Computed values

SnGeCr₂Te₆, free-standing 2D crystal | revTPSS | net spin moment 0.60 μB per atom
YGaAlN₃ (P2₁, No. 4) | MACE-MPA-0+D3(BJ) (machine-learned potential) | enthalpy of formation -1.26 eV atom⁻¹
zinc metastannate (Ibam, No. 72) | MACE-MPA-0 (machine-learned potential) | enthalpy of formation -1.49 eV atom⁻¹
Cu₂Al₃ (P3̄m1, No. 164), neutral Va_Cu defect, Al-rich limit, 30-atom supercell | DFT-PBE | formation enthalpy 0.19 eV
PbBi, (010)-oriented slab, with a thickness of about 13 Å, orientation given in the ordered crystal's own axes | DFT-PBEsol | lattice constant a 3.390 Å | cell parameter along the b axis 8.257 Å | mean nearest-neighbor separation 3.189 Å | vertical height h between the lowest and highest atoms 11.29 Å
Cs2S3 (Cc), Se substituting for S (4-fold site), 1 in 18 | DFT-PBEsol | ΔE_sub 0.07 eV
hcp Pb (P63/mmc), (0001) surface, 8.9 Å film | DFT-PBEsol (remark: doubtful) | electronic DOS in a window of about ±0.2 eV centered on the Fermi energy 0.934 states/eV per atom
MnS2 (P-1), sheet, 1 layer | r2SCAN+D3(BJ) | hole eff. mass (directional harmonic avg.) 1.704 m_e